Compound	Case	Theory	Remark	Result
rutile titanium(IV) oxide	O vacancy (V_O), charge +1, spin 1/2, about Cs symmetry, nucleus: Ti with 6 O at 1.91 to 1.99 Å, 3.51 Å from the atom with the most spin	r2SCAN on HSE06 geometries	the defect's images may have set the spin's place; its structure isn't quite that of the measured centre	Voronoi spin population of the atom 0.029 electrons
elemental silicon (Si)	Ru at an interstitial site (Ru_i), charge -1, spin 1/2, about D2d symmetry, nucleus: Ru with 10 Si at 2.44 to 2.73 Å, part of the defect and with the most spin	r2SCAN on HSE06 geometries	-	Voronoi spin population of the atom 0.581 electrons
α-quartz silicon(IV) oxide	C–Mg complex (C_O–Mg_Si), charge 0, spin 1, about C1 symmetry, nucleus: Si with 3 O at 1.62 Å and 1 C at 1.84 Å, 1.84 Å from the atom with the most spin	DFT-HSE06	the ground state is unsure	Voronoi spin population of the atom 0.089 electrons; s-projected spin magnetization within the atom's PAW sphere 0.004 electrons; site-projected net spin of p character (PAW sphere) 0.014 electrons; atomic d spin population ρ_d (PAW sphere) 0.022 electrons
m-hafnium(IV) oxide	Al–N complex (Al_Hf–N_O), charge +3, spin 1/2, on the O site with 3 Hf at a mean 2.08 Å, about C1 symmetry, nucleus: Hf with 7 O at 2.02 to 2.38 Å, 3.36 Å from the atom with the most spin	r2SCAN on HSE06 geometries	-	Voronoi spin population of the atom 0.005 electrons